{"compound": "gaseous LaPhCl2⁺", "system": "doublet, rearranged, cation of: dichloro(phenyl)lanthanum", "method": "ωB97X-D3(BJ)", "Hirshfeld partial charge on lanthanum [e]": 0.93, "Hirshfeld atomic charge of each Cl [e]": -0.26, "unpaired spin population on lanthanum from Hirshfeld analysis": 0.02, "spin population (Hirshfeld) of each chlorine atom": 0.00}